Calculated properties

We ran DFT-r2SCAN on IrCoLa4 (space group Cmmm, orthorhombic) and found that its states at Fermi level with spin-orbit coupling is 0.74 per eV per atom and its cohesive energy with spin-orbit coupling is 4.71 eV/atom.

We ran DFT-r2SCAN on Mg14SiBi (space group P-6m2, hexagonal) and found that its states at Fermi level with spin-orbit coupling is 0.38 per eV per atom.

When GaIr2Mg3 (space group Fd-3m, cubic) is calculated with DFT-r2SCAN, the states at Fermi level with spin-orbit coupling is 0.34 per eV per atom.

When Ti2MnPtC (space group P4/mmm) is calculated with DFT-r2SCAN, the states at Fermi level with spin-orbit coupling is 0.75 per eV per atom and the cohesive energy with spin-orbit coupling is 5.77 eV/atom.

We ran DFT-r2SCAN on Au2Pd3Mg3 (space group Pmmm, orthorhombic) and found that its states at Fermi level with spin-orbit coupling is 0.22 per eV per atom.

When Na4PdPtH4 (space group P4/mmm) is calculated with DFT-r2SCAN, the states at Fermi level with spin-orbit coupling is 0.06 per eV per atom.

We ran DFT-r2SCAN on IrCoCrV (space group Pmmm, orthorhombic) and found that its states at Fermi level with spin-orbit coupling is 0.68 per eV per atom and its cohesive energy with spin-orbit coupling is 4.96 eV/atom.

We ran DFT-r2SCAN on GaMoHf (space group Imma, orthorhombic) and found that its states at Fermi level with spin-orbit coupling is 0.61 per eV per atom.

We ran DFT-r2SCAN on CoWY2Si2C (space group Cm, monoclinic) and found that its states at Fermi level with spin-orbit coupling is 0.58 per eV per atom and its cohesive energy with spin-orbit coupling is 5.91 eV/atom.

When ordered AgTe0.5Se0.5 (space group Cm, monoclinic) is calculated with r2SCAN+rVV10, the states at Fermi level with spin-orbit coupling is 0.19 per eV per atom.

When RuCu2BiO6 (space group C2/c, monoclinic) is calculated with DFT-r2SCAN, the states at Fermi level with spin-orbit coupling is 0.07 per eV per atom.

We ran DFT-r2SCAN on SnZr2La (space group Cmcm, orthorhombic) and found that its states at Fermi level with spin-orbit coupling is 0.80 per eV per atom.